At the HSE06 ΔSCF on r2SCAN geometries level, an O atom (neighbours Zn at 2.04 Å (which has 4 O), In at 2.11 Å (5 O), In at 2.15 Å (6 O), In at 2.20 Å (5 O)) in low-density a-InGaZnO4 (ρ = 4.75 g/cm³) (pristine, quenched model 5) (remark: not checked against measurements; a learned potential made the glass) shows a core-level O 1s binding-energy shift (relative to its element's mean in the defect-free film) of -0.27 eV.